First-principles data

YTaO4 in Pmn21, (100) surface, 8.9 Å film by MACE-MPA-0 (machine-learned potential) → γ_surf 0.94 J/m2
NbI₃Br in C2/m, #12 by r2SCAN+rVV10 → formation enthalpy -0.99 eV/atom
AgRh₅La₈ in I4̄, #82, iridium substitutional on rhodium (site 2 of 2), site fraction 1/10 by GGA-PBEsol → density of electronic states g(E) within roughly 0.4 eV on either side of the Fermi level 0.623 states/eV per atom
TaHf₄Se₅Te₅ in P3m1, #156, neutral interstitial fluorine atom, supercell of 45 atoms by rev-vdW-DF2 (remark: doubtful: the cells may differ in a second way, such as a distortion that only some of them made, so their differences needn't come from the stated change) → density of electronic states g(E) within roughly 0.4 eV on either side of the Fermi level 0.274 states/eV per atom
Cu₂CaO₃ in Pmmn, #59 by PBEsol+DMFT → largest paramagnetic-state d-shell local moment at long times 0.821 μ_B, maximum equal-time d-shell moment 0.930 μ_B
In₃ScY₂Se₆ in C2/m, #12, (010)-oriented surface, 18.0 Å thin film by HISS → CBM depth below vacuum 2.82 eV
IrFe₃Si₄ in R3, #146, germanium substitutional on silicon (next to 6 Fe, 1 Ir and 6 Si), site fraction 1/16 by r2SCAN+rVV10 (remark: doubtful: the cells may differ in a second way, such as a distortion that only some of them made, so their differences needn't come from the stated change) → max. atomic spin moment ms 1.563 μ_B
Ga₃RhSc₃Si₂ in P31m, #157, magnesium substitutional on scandium, site fraction 1/9 by GGA-PBEsol → density of electronic states g(E) within roughly 0.4 eV on either side of the Fermi level 0.310 states/eV per atom
NiMgN in P4₂/mmc, #131, tin substitutional on magnesium, site fraction 1/8 by r²SCAN (remark: doubtful: it includes the strain energy of another functional's geometry) → substitution energy 2.90 eV
Ga4Al4Se7S in P3m1, neutral Ga vacancy (site 1 of 4), 48-atom cell by HSE06+D3(BJ) (remark: doubtful) → net μ_spin per cell 0.500 μ_B, max. atomic spin moment ms 0.044 μ_B
Sn₄CdTe₅ in I4/m, #87 by PET-MAD-S 1.6 (machine-learned potential) → mean atomic volume 31.6 Å^3/atom
Cu₂Pt in P3̄m1, #164, (101̄0)-oriented surface, 4.6 Å thin film by PET-MAD-S 1.6 (machine-learned potential) → γ_surf 1.91 J/m2
YRuPdSi2 in I-4m2, neutral Y-on-Ru antisite, 25-atom cell by LDA → density of electronic states g(E) within roughly 0.4 eV on either side of the Fermi level 0.389 states/eV per atom
CoIrTiSi in F4̄3m, #216 by WC (remark: not the ground state) → max. atomic spin moment ms 1.469 μ_B
NiNb₃ in Pm3̄n, #223, neutral niobium-site vacancy, supercell of 32 atoms by HSEsol → density of electronic states g(E) within roughly 0.4 eV on either side of the Fermi level 0.702 states/eV per atom
Ge2SbS3 in P-1 by rVV10 → density of electronic states g(E) within roughly 0.4 eV on either side of the Fermi level 0.208 states/eV per atom
Tl₂ScLaSe₄ in P2/m, #10, zinc substitutional on thallium (site 2 of 2), site fraction 1/8 by LDA (remark: doubtful) → net μ_spin per cell 0.000 μ_B, max. atomic spin moment ms 0.000 μ_B
ZrMgSb in I4/mmm, #139, (001)-oriented surface, 7.4 Å thin film by r²SCAN → avg. NN distance rNN 3.086 Å, slab thickness between the outermost nuclei 4.552 Å, shortest interatomic distance d_min 3.085 Å
Ga₁₀NiLa₂ in I4/mmm, #139, (101)-oriented surface, 4.2 Å thin film by GGA-PBEsol → density of electronic states g(E) within roughly 0.2 eV on either side of the Fermi level 0.406 states/eV per atom
In₂Li₃ in R3̄m, #166, (101̄1)-oriented surface, 11.7 Å thin film by GGA-PBEsol → density of electronic states g(E) within roughly 0.2 eV on either side of the Fermi level 0.318 states/eV per atom
MgCa₂S₃ in Immm, #71, (010)-oriented surface, 13.8 Å thin film by HISS → calculated band gap Eg 4.33 eV
NiTa₈B₆ in C2/m, #12, dopants far apart by r2SCAN+SOC (remark: doubtful: it includes the strain energy of another functional's geometry) → pairwise interaction energy ΔE_int (positive = repulsive) -0.324 eV
Zr₃SSe₅ in Cm, #8 by HSE06+D3 → mean atomic volume 25.6 Å^3/atom
SrCa2ZnO4 in Cmcm, Ga substituting for Zn, 25% Ga by r²SCAN → calculated largest energy gap near the Fermi level 3.313 eV, calculated E_gap (HOMO-LUMO) 0.000 eV
SrNiCu2Ga4 in R-3m by GGA-PBEsol → softest optical mode frequency at q = 0 (negative if unstable) 66.01 cm^-1
PdMoHf₂ in P4/mmm, #123, tungsten substitutional on molybdenum, site fraction 1/8 by PET-OMat-S (machine-learned potential) → substitution energy 0.38 eV
barium ferroniobate (Ba₂FeNbO₆) in Fm3̄m, #225, neutral iron-site vacancy, 40 atoms per supercell, pure elements as reference by LAK (remark: not the ground state; doubtful: it includes the strain energy of another functional's geometry) → formation energy E_f 8.72 eV
AgSr₂ in C2/m, #12 by rev-vdW-DF2 → density of electronic states g(E) within roughly 0.2 eV on either side of the Fermi level 0.699 states/eV per atom
Y₂PTe in P6₃/mmc, #194, (112̄0)-oriented surface, 6.1 Å thin film by r2SCAN+SOC → density of electronic states g(E) within roughly 0.2 eV on either side of the Fermi level 0.573 states/eV per atom
AlZrSr₂O₆ in Fm3̄m, #225 by HSE → density of electronic states g(E) within roughly 0.4 eV on either side of the Fermi level 0.364 states/eV per atom
InGaPAs in Pmm2 by HISS → calculated direct gap Eg,dir 1.490 eV
Mo₂TiGe₆ in C222, #21, arsenic substitutional on germanium (next to 5 Ge, 2 Mo and 3 Ti), site fraction 1/24 by r²SCAN → density of electronic states g(E) within roughly 0.4 eV on either side of the Fermi level 0.382 states/eV per atom